Computed values

SnGe2S3 in Immm / DFT-HSE06 / computed energy band gap: 0.0 eV